We ran PBE on monoclinic Ir2PtNiAl4 (space group Pm) (keeping the Ir2PtNiSi4 lattice) and found that its density of states N(E) averaged over approximately E_F ± 0.2 eV is 0.419 states/eV per atom. We ran PBE on B2 LaMg and found that its density of states N(E) averaged over approximately E_F ± 0.2 eV is 1.069 states/eV per atom and its average band velocity magnitude at E_F is 3.351 10⁵ m/s. We ran PBEsol on trigonal divanadium carbide (V2C) (space group P-3m1) and found that its density of states N(E) averaged over approximately E_F ± 0.2 eV is 0.539 states/eV per atom and its average band velocity magnitude at E_F is 2.090 10⁵ m/s. When In (space group Pm-3m) is calculated with PBEsol, the density of states N(E) averaged over approximately E_F ± 0.2 eV is 0.532 states/eV per atom and the average band velocity magnitude at E_F is 13.68 10⁵ m/s. We ran PBE on ScCu2 (space group I4/mmm) (at 10 GPa) and found that its density of states N(E) averaged over approximately E_F ± 0.2 eV is 0.374 states/eV per atom and its average band velocity magnitude at E_F is 5.094 10⁵ m/s. When DyY (space group P-6m2) is calculated with LDA, the density of states N(E) averaged over approximately E_F ± 0.2 eV is 5.873 states/eV per atom, the average band velocity magnitude at E_F is 0.775 10⁵ m/s, the spin polarization ratio near the Fermi energy is -73.38 % and the maximum local spin moment is 4.603 μB. When Sr2HfNbO6 (space group P4/mmm) is calculated with PBE, the density of states N(E) averaged over approximately E_F ± 0.2 eV is 0.231 states/eV per atom, the Hill-averaged shear modulus G_H is 84.12 GPa, the E_VRH is 215.8 GPa, the C11 is 332.8 GPa, the C12 is 78.34 GPa and the C13 is 86.88 GPa. When Ag3Cu3Al2 (space group R-3m) is calculated with PBE, the density of states N(E) averaged over approximately E_F ± 0.2 eV is 0.275 states/eV per atom.